{"compound": "WVS2Se2", "space_group": "P3m1", "system": "+2% biaxial strain in the (0001) plane, other dimensions held", "method": "vdW-DF-cx", "net magnetic moment μ [μB/atom]": 0.13}
{"compound": "tetragonal CrNbO4", "space_group": "#119", "system": "+0.5% biaxial strain parallel to (110)", "method": "r2SCAN", "net magnetic moment μ [μB/atom]": 0.50}
{"compound": "rhombohedral Cr2S3", "space_group": "#148", "method": "PBEsol+U", "net magnetic moment μ [μB/atom]": 0.00}
{"compound": "hexagonal Ca2CuS3", "space_group": "#174", "method": "PBE", "net magnetic moment μ [μB/atom]": 0.16}
{"compound": "monoclinic FePb2TaO6", "space_group": "#12", "method": "mBJ", "net magnetic moment μ [μB/atom]": 0.50}
{"compound": "cubic Mn3ZnN", "space_group": "#221", "method": "r2SCAN", "net magnetic moment μ [μB/atom]": 2.04}
{"compound": "monoclinic Li3BiNi2O6", "space_group": "#12", "method": "r2SCAN", "net magnetic moment μ [μB/atom]": 0.33}
{"compound": "rhombohedral Sr3MgCoO6", "space_group": "#167", "system": "ferromagnetic order", "method": "PBEsol", "net magnetic moment μ [μB/atom]": 0.09}
{"compound": "trigonal K2RhF6", "space_group": "#164", "method": "r2SCAN", "net magnetic moment μ [μB/atom]": 0.11}
{"compound": "monoclinic CdMnS2", "space_group": "#12", "system": "+3% biaxial strain parallel to (001)", "method": "LDA", "net magnetic moment μ [μB/atom]": 0.00}
{"compound": "rhombohedral YMn2SbO6", "space_group": "#146", "method": "r2SCAN", "net magnetic moment μ [μB/atom]": 0.00}
{"compound": "trigonal Re2SSe2Te", "space_group": "#164", "method": "PBEsol", "net magnetic moment μ [μB/atom]": 0.05}